1. TiMnRuSi (space group F-43m): DFT (PBEsol) electronic density of states near the Fermi level (within about 0.4 eV) 0.838 states/eV per atom, spin polarization ratio near the Fermi energy -51.08 %, largest atomic spin magnetic moment 0.844 Bohr magnetons
2. Mg2TiPd9 (space group P4/mmm): HSE06 hybrid DFT electronic density of states near the Fermi level (within about 0.4 eV) 0.594 states/eV per atom
3. PuWC$_{2}$ (space group Pnma): PBEsol+SOC electronic density of states near the Fermi level (within about 0.4 eV) 1.088 states/eV per atom, largest atomic spin magnetic moment 3.113 Bohr magnetons, magnitude of the largest atomic orbital magnetic moment 1.894 Bohr magnetons
4. Ca$_{2}$Sc$_{2}$AlZn$_{7}$ (space group Cmm2), close pair: r2SCAN meta-GGA (remark: doubtful: the average over energy may be far from the value at the Fermi level itself, and can even change the other way) electronic density of states near the Fermi level (within about 0.4 eV) 0.485 states/eV per atom
5. ZrTaCr$_{2}$O$_{8}$ (space group Cmmm): mBEEF electronic density of states near the Fermi level (within about 0.4 eV) 0.241 states/eV per atom, spin polarization ratio near the Fermi energy 99.93 %, largest atomic spin magnetic moment 2.627 Bohr magnetons
6. Mn$_{2}$Au$_{9}$Ag (space group P4/mmm), H$_\text{i}^{×}$ defect, 24-atom cell: DFT (PBEsol) (remark: not the ground state) electronic density of states near the Fermi level (within about 0.4 eV) 0.454 states/eV per atom, spin polarization ratio near the Fermi energy -41.18 %, total magnetization of the cell 17.54 Bohr magnetons, largest atomic spin magnetic moment 4.166 Bohr magnetons
7. Sc$_{2}$SbBi (space group P6$_{3}$/mmc), P$_\text{Sb}$ defect, 25% P: HSE06 hybrid DFT electronic density of states near the Fermi level (within about 0.4 eV) 0.171 states/eV per atom
8. La$_{2}$PtPdP$_{2}$ (space group P$\bar{6}$m2), S$_\text{P}$ defect (next to 3 Pd), 1 in 8: MGGAC electronic density of states near the Fermi level (within about 0.4 eV) 0.473 states/eV per atom
9. IrPt$_{2}$Zn (space group Cmmm), Zn$_\text{Pt}^{×}$ defect, 32-atom cell: vdW-DF-cx electronic density of states near the Fermi level (within about 0.4 eV) 0.702 states/eV per atom
10. Zr$_{2}$N$_{2}$Te (space group P$\bar{3}$m1): DFT-LDA electronic density of states near the Fermi level (within about 0.4 eV) 0.134 states/eV per atom
11. LaAu$_{7}$Zn$_{5}$ (space group C2): DFT (PBEsol) electronic density of states near the Fermi level (within about 0.4 eV) 0.362 states/eV per atom
12. Zr$_{2}$Sn (space group P6$_{3}$/mmc), Hf$_\text{Zr}$ defect (11-fold site), 1 in 24: BEEF-vdW electronic density of states near the Fermi level (within about 0.4 eV) 0.686 states/eV per atom
13. NbMo$_{3}$S$_{4}$Se$_{4}$ (space group P$\bar{6}$m2), S$_\text{Se}^{×}$ defect (next to 3 Mo), 36-atom cell: r2SCAN meta-GGA electronic density of states near the Fermi level (within about 0.4 eV) 0.208 states/eV per atom
14. BaAgGa$_{3}$ (space group I4mm), Ga$_\text{Ag}^{×}$ defect, 25-atom cell: DFT-LDA electronic density of states near the Fermi level (within about 0.4 eV) 0.418 states/eV per atom
15. Ti$_{4}$C$_{3}$O (space group Cmmm): DFT-LDA electronic density of states near the Fermi level (within about 0.4 eV) 0.329 states/eV per atom
16. Hf$_{4}$ZrS$_{8}$Te$_{2}$ (space group P3m1), As$_\text{S}$ defect (site 2 of 8), 1 in 24: r2SCAN+D3(BJ) electronic density of states near the Fermi level (within about 0.4 eV) 0.202 states/eV per atom
17. Ti$_{5}$Ta$_{2}$Nb (space group Fmm2), Vac$_\text{Ti}^{×}$ defect (site 1 of 3), 32-atom cell: DFT (PBEsol) electronic density of states near the Fermi level (within about 0.4 eV) 1.517 states/eV per atom
18. FeSn2 (space group I4/mcm): LDA (VWN) (remark: not the ground state) electronic density of states near the Fermi level (within about 0.4 eV) 0.725 states/eV per atom, spin polarization ratio near the Fermi energy -31.53 %, largest atomic spin magnetic moment 1.743 Bohr magnetons [observed: ordered moment = 1.6 μB (tetragonal, for Fe, neutron diffraction)]
19. Ag$_{3}$Zn$_{3}$Al (space group P6$_{3}$/m), Al$_\text{Zn}^{×}$ defect, 28-atom cell: HISS electronic density of states near the Fermi level (within about 0.4 eV) 0.206 states/eV per atom
20. Mg4Ta3TiN8 (space group R-3m), neutral Ti-on-Mg antisite (site 1 of 2), 32-atom cell: r2SCAN+SOC electronic density of states near the Fermi level (within about 0.4 eV) 0.294 states/eV per atom
21. D022 VPd$_{3}$ (space group I4/mmm): DFT (PBEsol) electronic density of states near the Fermi level (within about 0.4 eV) 0.896 states/eV per atom, spin polarization ratio near the Fermi energy 14.51 %, largest atomic spin magnetic moment 0.337 Bohr magnetons
22. PtCu$_{3}$ (space group Pm$\bar{3}$m), Hf$_\text{Pt}$ defect, 1 in 8: r2SCAN meta-GGA electronic density of states near the Fermi level (within about 0.4 eV) 0.382 states/eV per atom
23. Y$_{3}$InN$_{2}$ (space group P6$_{3}$/mmc): DFT-LDA electronic density of states near the Fermi level (within about 0.4 eV) 0.410 states/eV per atom
24. 1T-ZrTe$_{2}$, Ir$_\text{Zr}$ defect, 1 in 9: HSE06 hybrid DFT electronic density of states near the Fermi level (within about 0.4 eV) 0.177 states/eV per atom